First-principles data

mBEEF predicts that AuIn2IrLi4 in P-6m2 has a formation energy of -0.37 eV/atom.